First-principles data

WC gives RhSn (Pm-3m) (remark: doubtful: it includes the strain energy of another functional's geometry) an E − E(P213) of 144.5 meV per atom.